When the interface of SrZrxTi1−xO3 (x = 0.25) with CaSnO3, strained to NdGaO3 (001) is calculated with a dielectric-dependent hybrid+SOC (remark: this method failed a lab check: barrier for electrons), the electron barrier from the first layer into the second is 0.670 eV.
We ran r2SCAN+rVV10 with HSE06 band edges on the CdS(110) [F-43m]/BaMg2Sb2(0001) [P-3m1] heterojunction and found that its valence offset (film less substrate) is -1.18 eV and its conduction offset (film less substrate) is -0.240 eV.
When Nb2Ru2Ir (I4/mmm) is calculated with r²SCAN, the shear modulus is 83 GPa and the Young's modulus is 225 GPa.
When the LaBi(100) [Fm-3m]/CaO(100) [Fm-3m] interface, fit 2 is calculated with r2SCAN+rVV10, the shortest distance across is 2.30 Å and the interface dipole is 1.77 eV.
We ran r2SCAN+rVV10 on Fd-3m HfMo2(111) on P63/mmc Ta4AlC3(0001) and found that its work of separation is 5.81 J/m², its shortest distance across is 2.82 Å and its contact potential is -0.207 eV.
We ran r2SCAN+rVV10 on Fm-3m Al(111) on F-43m ZnS(111)A, fit 2 and found that its shortest distance across is 2.28 Å and its interface dipole is -0.794 eV.
We ran r2SCAN+rVV10 with HSE06 band edges on Pd2Si(10-10) [P-62m]/SnO2(110) [P42/mnm], fit 2 (remark: this method failed a lab check: a barrier's change between two metals on one substrate) and found that its electron barrier is -0.272 eV and its hole barrier is 3.13 eV.
We ran r²SCAN on ZrH3 (Pm-3n) and found that its bulk modulus is 147 GPa.
We ran r2SCAN+rVV10 on the Dy2O3(110) [Ia-3]/Y2O3(110) [Ia-3] interface and found that its work of separation is 3.09 J/m², its shortest distance across is 2.24 Å and its interface dipole is -0.103 eV.
When normal spinel MgAl2O4 is calculated with r²SCAN, the magnetic moment is 0.0 μB per atom.
When Ta3Zn (Fm-3m) is calculated with r²SCAN, the calculated band gap is 0.0 eV.
When I4/mmm La2O2Te(101) on Pnma SnSe(100) is calculated with r2SCAN+rVV10 with HSE06 band edges, the valence offset (film less substrate) is 0.250 eV and the conduction offset (film less substrate) is 1.88 eV.